1. Ga5PAs4 in R3m: r2SCAN (remark: doubtful: it includes the strain energy of another functional's geometry) energy of formation -0.5 eV/atom
2. TaCrP8 in C2: AM05 energy of formation -0.4 eV/atom